beta-Ga₂O₃ (space group C2/m, monoclinic), vacancy–magnesium defect pair (VGa–MgGa), Ga sites: CN = 4 to O, d_avg = 1.84 Å, and CN = 6 to O, d_avg = 2.00 Å, M = 2 μB (q = -2), 1 μB (q = -3), metastable at q = -2 / HSE (remark: the pair isn't bound at some charges; an unsure charge correction; its two charges lie on unlike sites; such values missed their lab check) / E_rel (q = -2, from the q = -3 geometry) 1.11 eV / HR factor, q = -2, starting at the q = -3 geometry 28 / effective phonon energy at charge -2, -2/-3 configuration coordinate 33 meV / E_rel (q = -3, from the q = -2 geometry) 1.49 eV / HR factor, q = -3, starting at the q = -2 geometry 38 / effective phonon energy at charge -3, -2/-3 configuration coordinate 35 meV
TiN(100) (clean surface), N atom (in C4H13N2Si; bonded to 2 C and Si) of the adsorbed product of the step SiH(NMe2)3 → SiH(NMe2)2* + NMe2*, surface coverage 0.86 nm⁻² / r2SCAN on r2SCAN+rVV10 geometries (remark: the program warned about the relaxation's electronic state; the product may have lower forms; the hole is probably overscreened in this small cell) / Bader charge of N with the core hole (hole charge included) -1.31 e / extra electrons in the adsorbate's Bader volumes with the core hole relative to the ground state (overestimate of charge transfer) 0.54
HfZrO₄ (space group P2₁, monoclinic), erbium incorporated on the hafnium sublattice (ErHf), alloy with ordered site occupancies, growth conditions best suited to forming the defect, μ_Er − μ_Er(elemental) = -8.1 eV, μ_Hf − μ_Hf(elemental) = -9.21 eV / r2SCAN with HSE06 band edges + a polaron self-interaction correction (remark: the guest's 4f shell is frozen; not checked against measurements) / defect formation energy at the valence band maximum (q = 0) 1.69 eV
the aqueous cleavage of the Si-N bond of Si(NH2)2(OH)-N(SiH3)2 (a cluster model of silicon nitride) by H3PO4 with H3O⁺, 3 further explicit waters, etchant at 1 mol/L, its parts already together, associative path / ωB97M-V/C-PCM//B3LYP-D4 (remark: this method missed its lab check) / ΔG(TS4) vs. separated reactants (H transfer, 25 °C) -22.8 kJ mol⁻¹ / G_rel of the 4th intermediate (adduct, 25 °C, separated reactants as reference) -69.0 kJ mol⁻¹ / Gibbs energy at 25 °C of the fifth transition state, in which the silicon–nitrogen bond breaks, measured from the separate reactants -51.3 kJ mol⁻¹ / ΔGPC relative to isolated reactants (T = 25 °C) -108.1 kJ mol⁻¹
monoclinic (P21/c) ZrO₂ where V occupies 6.25% of the cation sites and N occupies 3.12% of the anion sites, zero external stress, random alloy modelled by one Zr₃₀V₂O₆₂N₂ SQS / r2SCAN+rVV10 (remark: not checked against measurements) / average ion-clamped dielectric constant ε∞ 5.07
the reaction Ru(Me-amd)2(CO)2(g) → Ru(s) + 2 CH3NC(CH3)NCH2(g) + 2 CO(g) + H2(g), Me-amd: N,N'-dimethylacetamidinate / rev-vdW-DF2 (remark: this method missed its lab check, putting depositions too far uphill) / reaction Gibbs energy at 400 °C with all gaseous species at partial pressures of 1 bar 0.21 eV
amorphous In-Ga oxide (In:Ga = 1:1), O atom (bonded to 2 In and 1 Ga at 1.82 to 2.11 Å), defect-free, quenched sample 7 / r2SCAN with semicore states (remark: such values missed their lab check; a learned potential made the glass) / oxygen-17 quadrupolar coupling C_Q 5.67 MHz
c-In₂O₃, zirconium–magnesium defect pair (ZrIn–MgIn), charge +1, spin 1/2, on the In site with 6 O at a mean 2.18 Å and the In site with 6 O at a mean 2.19 Å, about C1 symmetry, nucleus: In with 6 O at 2.12 to 2.32 Å, 4.82 Å from the atom with the most spin / HSE (remark: the isotropic part lacks core polarization) / ¹¹⁵In isotropic hyperfine constant -55.5 MHz / ¹¹⁵In anisotropic HF coupling A_aniso (A∥ = A_iso + 2A_aniso) 1.42 MHz